Computed values

We ran PBE on a (110)-oriented tetragonal NbP surface [#109] (d_slab = 7.0 Å) (remark: doubtful: it includes the strain energy of another functional's geometry) and found that its surface energy per unit area is 2.22 J/m².
We ran RPBE on cubic HgLi8Na4Pb3 [#221] (remark: doubtful: it includes the strain energy of another functional's geometry) and found that its formation enthalpy is -0.26 eV/atom.